Computed values

Nb₆Mo₅Ge (Immm) | r2SCAN | ħω_p (intraband, unscreened): 4.08 eV | minimum unscreened plasma energy over polarizations: 3.87 eV | lowest plasmon energy ħω_pl: 15.27 eV | quasi-static Q_LSPR (−ε_1/ε_2) at 633 nm: 0.02 | absorptance averaged over the solar spectrum in the opaque limit: 36 % | visible transmittance T_vis at a film thickness of 10 nm: 13 %
SrLa2Si2 (P4/mbm) | r2SCAN | ħω_p (intraband, unscreened): 1.90 eV | lowest plasmon energy ħω_pl: 12.48 eV | absorptance averaged over the solar spectrum in the opaque limit: 52 % | visible transmittance T_vis at a film thickness of 10 nm: 29 % | spectral width of the hyperbolic regime: 0.00 eV | avg. Im ε_inter for λ from 800 to 2500 nm: 18
HfAu₆In (C2/m) | r2SCAN | ħω_p (intraband, unscreened): 4.13 eV | minimum unscreened plasma energy over polarizations: 3.21 eV | lowest plasmon energy ħω_pl: 11.37 eV | quasi-static Q_LSPR (−ε_1/ε_2) at 633 nm: 0.44 | absorptance averaged over the solar spectrum in the opaque limit: 35 % | visible transmittance T_vis at a film thickness of 10 nm: 19 %
Ti4AuC2Sb (P-6m2) | r2SCAN | ħω_p (intraband, unscreened): 3.48 eV | minimum unscreened plasma energy over polarizations: 3.11 eV | lowest plasmon energy ħω_pl: 15.40 eV | quasi-static Q_LSPR (−ε_1/ε_2) at 633 nm: 0.35 | absorptance averaged over the solar spectrum in the opaque limit: 41 % | visible transmittance T_vis at a film thickness of 10 nm: 31 %
Sc5Pd6Zn (Immm) | r2SCAN | ħω_p (intraband, unscreened): 4.78 eV | minimum unscreened plasma energy over polarizations: 4.40 eV | lowest plasmon energy ħω_pl: 11.05 eV | quasi-static Q_LSPR (−ε_1/ε_2) at 633 nm: 0.78 | absorptance averaged over the solar spectrum in the opaque limit: 36 % | visible transmittance T_vis at a film thickness of 10 nm: 54 %
Y2MnRu3 (R-3m) | r2SCAN | ħω_p (intraband, unscreened): 3.75 eV | minimum unscreened plasma energy over polarizations: 2.25 eV | lowest plasmon energy ħω_pl: 9.62 eV | quasi-static Q_LSPR (−ε_1/ε_2) at 633 nm: 0.28 | absorptance averaged over the solar spectrum in the opaque limit: 35 % | visible transmittance T_vis at a film thickness of 10 nm: 18 %
NbNi4Ru (F-43m) | r2SCAN | ħω_p (intraband, unscreened): 3.47 eV | lowest plasmon energy ħω_pl: 9.52 eV | quasi-static Q_LSPR (−ε_1/ε_2) at 633 nm: 0.05 | absorptance averaged over the solar spectrum in the opaque limit: 34 % | visible transmittance T_vis at a film thickness of 10 nm: 13 % | avg. Im ε_inter for λ from 800 to 2500 nm: 69
Nb₂CuSn (P4/mmm) | r2SCAN | ħω_p (intraband, unscreened): 5.14 eV | minimum unscreened plasma energy over polarizations: 4.75 eV | lowest plasmon energy ħω_pl: 17.28 eV | absorptance averaged over the solar spectrum in the opaque limit: 41 % | visible transmittance T_vis at a film thickness of 10 nm: 26 % | spectral width of the hyperbolic regime: 0.00 eV
Zr5Ge2As2 (Cmce) | r2SCAN | ħω_p (intraband, unscreened): 2.12 eV | minimum unscreened plasma energy over polarizations: 1.80 eV | lowest plasmon energy ħω_pl: 18.15 eV | absorptance averaged over the solar spectrum in the opaque limit: 48 % | visible transmittance T_vis at a film thickness of 10 nm: 32 % | spectral width of the hyperbolic regime: 0.00 eV
YZr2Pt9 (P4/mmm) | r2SCAN | ħω_p (intraband, unscreened): 3.50 eV | lowest plasmon energy ħω_pl: 12.87 eV | absorptance averaged over the solar spectrum in the opaque limit: 45 % | visible transmittance T_vis at a film thickness of 10 nm: 12 % | spectral width of the hyperbolic regime: 0.00 eV | avg. Im ε_inter for λ from 800 to 2500 nm: 13
CaAu4Ga2Sn (R-3m) | r2SCAN | ħω_p (intraband, unscreened): 5.74 eV | minimum unscreened plasma energy over polarizations: 2.64 eV | lowest plasmon energy ħω_pl: 12.09 eV | quasi-static Q_LSPR (−ε_1/ε_2) at 633 nm: 0.81 | absorptance averaged over the solar spectrum in the opaque limit: 26 % | visible transmittance T_vis at a film thickness of 10 nm: 18 %
AgAl2 (P-3m1) | r2SCAN | ħω_p (intraband, unscreened): 8.12 eV | minimum unscreened plasma energy over polarizations: 6.76 eV | lowest plasmon energy ħω_pl: 12.33 eV | quasi-static Q_LSPR (−ε_1/ε_2) at 633 nm: 1.1 | absorptance averaged over the solar spectrum in the opaque limit: 21 % | visible transmittance T_vis at a film thickness of 10 nm: 13 %
SrCaPt₂Ga₂ (P3̄m1) | r2SCAN | ħω_p (intraband, unscreened): 5.56 eV | minimum unscreened plasma energy over polarizations: 3.16 eV | lowest plasmon energy ħω_pl: 11.66 eV | quasi-static Q_LSPR (−ε_1/ε_2) at 633 nm: 0.74 | absorptance averaged over the solar spectrum in the opaque limit: 36 % | visible transmittance T_vis at a film thickness of 10 nm: 43 %
BaAg₅In (I4̄m2) | r2SCAN | ħω_p (intraband, unscreened): 4.19 eV | quasi-static Q_LSPR (−ε_1/ε_2) at 633 nm: 1.1 | absorptance averaged over the solar spectrum in the opaque limit: 31 % | visible transmittance T_vis at a film thickness of 10 nm: 35 % | spectral width of the hyperbolic regime: 0.00 eV | avg. Im ε_inter for λ from 800 to 2500 nm: 47
PtInGe (P4/nmm) | r2SCAN | ħω_p (intraband, unscreened): 5.94 eV | minimum unscreened plasma energy over polarizations: 5.46 eV | lowest plasmon energy ħω_pl: 14.09 eV | quasi-static Q_LSPR (−ε_1/ε_2) at 633 nm: 0.86 | absorptance averaged over the solar spectrum in the opaque limit: 31 % | visible transmittance T_vis at a film thickness of 10 nm: 32 %
Sc2InGa2 (P4/mbm) | r2SCAN | ħω_p (intraband, unscreened): 3.54 eV | minimum unscreened plasma energy over polarizations: 3.31 eV | lowest plasmon energy ħω_pl: 13.91 eV | absorptance averaged over the solar spectrum in the opaque limit: 45 % | visible transmittance T_vis at a film thickness of 10 nm: 23 % | spectral width of the hyperbolic regime: 0.00 eV
La2AuGa (P4/mmm) | r2SCAN | ħω_p (intraband, unscreened): 4.25 eV | minimum unscreened plasma energy over polarizations: 4.13 eV | lowest plasmon energy ħω_pl: 11.75 eV | quasi-static Q_LSPR (−ε_1/ε_2) at 633 nm: 0.41 | absorptance averaged over the solar spectrum in the opaque limit: 37 % | visible transmittance T_vis at a film thickness of 10 nm: 26 %
Y₆C₂NSe₃ (C2/m) | r2SCAN | ħω_p (intraband, unscreened): 3.18 eV | minimum unscreened plasma energy over polarizations: 2.80 eV | lowest plasmon energy ħω_pl: 1.13 eV | width Δ(ħω) of the transparency band above the plasmon: 0.49 eV | absorptance averaged over the solar spectrum in the opaque limit: 68 % | visible transmittance T_vis at a film thickness of 10 nm: 52 %
Ba₂NiCuN (P4/mmm) | r2SCAN | ħω_p (intraband, unscreened): 3.39 eV | minimum unscreened plasma energy over polarizations: 2.98 eV | lowest plasmon energy ħω_pl: 6.96 eV | absorptance averaged over the solar spectrum in the opaque limit: 52 % | visible transmittance T_vis at a film thickness of 10 nm: 44 % | spectral width of the hyperbolic regime: 0.00 eV
BaPdCuSb₂ (P4/nmm) | r2SCAN | ħω_p (intraband, unscreened): 3.95 eV | minimum unscreened plasma energy over polarizations: 2.77 eV | lowest plasmon energy ħω_pl: 12.01 eV | absorptance averaged over the solar spectrum in the opaque limit: 49 % | visible transmittance T_vis at a film thickness of 10 nm: 51 % | spectral width of the hyperbolic regime: 0.00 eV
LaSnS (P4/nmm) | r²SCAN+rVV10 | ħω_p (intraband, unscreened): 5.11 eV | minimum unscreened plasma energy over polarizations: 1.49 eV | lowest plasmon energy ħω_pl: 13.71 eV | absorptance averaged over the solar spectrum in the opaque limit: 49 % | visible transmittance T_vis at a film thickness of 10 nm: 52 % | spectral width of the hyperbolic regime: 0.51 eV
Tm2MgGe2 (P4/mbm) | r2SCAN | ħω_p (intraband, unscreened): 2.85 eV | minimum unscreened plasma energy over polarizations: 2.50 eV | lowest plasmon energy ħω_pl: 15.22 eV | absorptance averaged over the solar spectrum in the opaque limit: 53 % | visible transmittance T_vis at a film thickness of 10 nm: 22 % | spectral width of the hyperbolic regime: 0.00 eV
Ba₇Ru₄O₁₅Br₂ (R3̄m) | r2SCAN | ħω_p (intraband, unscreened): 1.18 eV | minimum unscreened plasma energy over polarizations: 0.00 eV | lowest plasmon energy ħω_pl: 0.68 eV | width Δ(ħω) of the transparency band above the plasmon: 0.57 eV | absorptance averaged over the solar spectrum in the opaque limit: 84 % | visible transmittance T_vis at a film thickness of 10 nm: 90 %
BaAu2Al2 (I4/mmm) | r2SCAN | ħω_p (intraband, unscreened): 5.22 eV | minimum unscreened plasma energy over polarizations: 3.59 eV | lowest plasmon energy ħω_pl: 8.57 eV | quasi-static Q_LSPR (−ε_1/ε_2) at 633 nm: 0.20 | absorptance averaged over the solar spectrum in the opaque limit: 38 % | visible transmittance T_vis at a film thickness of 10 nm: 22 %